First-principles data

Crystal, Space group, Functional, Cell volume per atom [Å³ per atom]
Mg₂ZnCd₃S₂Se₄, No. 1, DFT-PBEsol, 25.2
Cu2ZnPbSe4, I-4, DFT-HSE06, 24.1